DFT results

Within DFT-LDA, Co1 Cu3 (Cmcm) (↑↑↓↓ spin order) is found to have a density of states within about 0.4 eV of the Fermi energy of 0.943 states/eV per atom, a maximum spin magnetic moment on a single atom of 1.094 μ_B and a total energy relative to the calculation initialised with parallel magnetic moments of 106.8 meV per Co atom.
Within r2SCAN meta-GGA, Ga2Al4Sb5P (P3m1) is found to have an E<sub>onset</sub> (α = 10 μm⁻¹) of 2.383 eV, a reflectance at 589 nm of 35.83 %, a refractive index at 589 nm of 3.964, an extinction coefficient κ (λ = 589 nm) of 0.261 and an extinction coefficient κ (λ = 193 nm) of 2.398.
Within TM, MnAl (Pm-3m) (-1.5% uniaxial strain along [111]) is found to have a density of states within about 0.2 eV of the Fermi energy of 0.943 states/eV per atom, a mean magnitude of the group velocity on the Fermi surface of 2.793 10⁵ m/s, a near-E<sub>F</sub> spin polarization of -83.20 %, a maximum spin magnetic moment on a single atom of 1.894 μ_B, an energy relative to the unstrained structure of 0.419 meV atom⁻¹ and a uniaxial stress (tension positive) of -2.018 GPa. Experimentally, unstrained MnAl (τ, P4/mmm) has an ordered moment of 1.94 μB (for Mn).
Within r2SCAN+rVV10, Al3 Se2 Te2 (C2/m) (fixed Sc<sub>3</sub>Te<sub>2</sub>Se<sub>2</sub> cell) is found to have a density of states within about 0.2 eV of the Fermi energy of 0.227 states/eV per atom.
MnVSe3 (P21/m) (+1.5% biaxial strain in the (001) plane) was studied in PBEsol+DMFT, where its largest long-lived d-shell local moment in the paramagnetic state equals 3.810 μ_B and its largest instantaneous d-electron local moment equals 3.944 μ_B.
Mn2 O6 Ti1 Zn1 (R3) was studied in OFR2, where its magnetic moment equals 0.20 μB per atom.
Within DFT (PBEsol), Al6 Ir1 Rh1 Ta4 (P-3m1) is found to have an atomic volume of 15.2 Å^3/atom.
C24H16 (P21) (at 2 GPa) was studied in r2SCAN+D3(BJ), where its lowest zone-center optical phonon frequency (negative if imaginary) equals 33.27 cm^-1.
Within r2SCAN meta-GGA, La2 N2 Ni2 Si1 Sn1 (P4mm) is found to have a unit-cell parameter a of 3.847 angstrom, a c-axis lattice parameter of 9.014 angstrom, a mass density of 7.095 g/cm3 and an average distance from each atom to its closest neighbor of 2.164 angstrom.
La6 Pb2 Si1 (Amm2) was studied in SevenNet-l3i5 (machine-learned potential) (remark: doubtful), where its compression modulus equals 42 GPa.
As2 K4 Li1 Rb1 (R-3m) was studied in MACE-MPA-0 (machine-learned potential), where its C44 equals 3.89 GPa, its ν<sub>VRH</sub> equals 0.289, its polycrystalline longitudinal elastic wave velocity v<sub>l</sub> equals 3.167 km s⁻¹, its speed of sound (shear waves, polycrystal) equals 1.724 km s⁻¹ and its θ<sub>D</sub> from the mean sound velocity equals 176.9 K.
Within rVV10, Nb1 S8 W1 Zr2 (P3m1) (at 0.5 GPa) is found to have an atomic volume of 20.8 Å^3/atom.